Within r2SCAN+rVV10, germanium-selenium-sulfur glass (31 at.% Ge, 46 at.% Se and 23 at.% S) (remark: a learned potential made the glass; its conductivities tend to be high) is found to have a Cahill–Pohl κ_min at room temperature of 0.26 W/(m·K), a Cahill-Pohl minimum thermal conductivity at high temperature of 0.27 W/(m·K), a longitudinal sound velocity of 2.23 km s⁻¹ and a transverse sound velocity of 1.25 km s⁻¹. Within r2SCAN+rVV10, amorphous Sb24Ge8S68 (remark: a learned potential made the glass; its conductivities tend to be high) is found to have a Cahill–Pohl κ_min at room temperature of 0.33 W/(m·K), a Cahill-Pohl minimum thermal conductivity at high temperature of 0.34 W/(m·K), a longitudinal sound velocity of 2.62 km s⁻¹ and a transverse sound velocity of 1.44 km s⁻¹. Within r2SCAN+rVV10, amorphous Hf71Al19Zr10 oxynitride with 26% N (remark: a learned potential made the glass) is found to have a Cahill–Pohl κ_min at room temperature of 0.96 W/(m·K), a Cahill-Pohl minimum thermal conductivity at high temperature of 1.1 W/(m·K), a longitudinal sound velocity of 5.18 km s⁻¹ and a transverse sound velocity of 2.60 km s⁻¹. Si23.6P5Al4.7O66.7 glass was studied in r2SCAN+rVV10 (remark: a learned potential made the glass; the cells have voids), where its Cahill–Pohl κ_min at room temperature equals 1.1 W/(m·K), its Cahill-Pohl minimum thermal conductivity at high temperature equals 1.2 W/(m·K), its longitudinal sound velocity equals 5.93 km s⁻¹ and its transverse sound velocity equals 3.50 km s⁻¹. Within r2SCAN+rVV10, Hf17.7Ta13.4O68.9 glass (remark: a learned potential made the glass) is found to have a Cahill–Pohl κ_min at room temperature of 0.82 W/(m·K), a Cahill-Pohl minimum thermal conductivity at high temperature of 0.89 W/(m·K), a longitudinal sound velocity of 4.27 km s⁻¹ and a transverse sound velocity of 2.33 km s⁻¹. Within r2SCAN+rVV10, amorphous Zr59Hf41 oxide (remark: a learned potential made the glass) is found to have a Cahill–Pohl κ_min at room temperature of 1.0 W/(m·K), a Cahill-Pohl minimum thermal conductivity at high temperature of 1.1 W/(m·K), a longitudinal sound velocity of 5.45 km s⁻¹ and a transverse sound velocity of 2.73 km s⁻¹. Zn24.2Ga11.3Sn7.8O56.7 glass was studied in r2SCAN+rVV10 (remark: a learned potential made the glass), where its Cahill–Pohl κ_min at room temperature equals 0.99 W/(m·K), its Cahill-Pohl minimum thermal conductivity at high temperature equals 1.1 W/(m·K), its longitudinal sound velocity equals 5.24 km s⁻¹ and its transverse sound velocity equals 2.64 km s⁻¹. Within r2SCAN+rVV10, Hf30.4Al9.6O30N30 glass (remark: a learned potential made the glass) is found to have a Cahill–Pohl κ_min at room temperature of 0.99 W/(m·K), a Cahill-Pohl minimum thermal conductivity at high temperature of 1.1 W/(m·K), a longitudinal sound velocity of 5.21 km s⁻¹ and a transverse sound velocity of 2.74 km s⁻¹. Within r2SCAN+rVV10, Hf18.6La14.5Zr4.1O54.7N8.2 glass (remark: a learned potential made the glass) is found to have a Cahill–Pohl κ_min at room temperature of 0.82 W/(m·K), a Cahill-Pohl minimum thermal conductivity at high temperature of 0.89 W/(m·K), a longitudinal sound velocity of 4.65 km s⁻¹ and a transverse sound velocity of 2.39 km s⁻¹. Within r2SCAN+rVV10, amorphous Zr69Nb21Ge5Te5 oxide (remark: a learned potential made the glass) is found to have a Cahill–Pohl κ_min at room temperature of 1.0 W/(m·K), a Cahill-Pohl minimum thermal conductivity at high temperature of 1.2 W/(m·K), a longitudinal sound velocity of 5.60 km s⁻¹ and a transverse sound velocity of 3.00 km s⁻¹. Within r2SCAN+rVV10, Pb3.4Te31O65.5 glass (remark: a learned potential made the glass) is found to have a Cahill–Pohl κ_min at room temperature of 0.53 W/(m·K), a Cahill-Pohl minimum thermal conductivity at high temperature of 0.55 W/(m·K), a longitudinal sound velocity of 2.97 km s⁻¹ and a transverse sound velocity of 1.69 km s⁻¹. arsenic-selenium-sulfur glass (28 at.% As, 21 at.% Se and 51 at.% S) was studied in r2SCAN+rVV10 (remark: a learned potential made the glass; its conductivities tend to be high), where its Cahill–Pohl κ_min at room temperature equals 0.29 W/(m·K), its Cahill-Pohl minimum thermal conductivity at high temperature equals 0.30 W/(m·K), its longitudinal sound velocity equals 2.36 km s⁻¹ and its transverse sound velocity equals 1.27 km s⁻¹.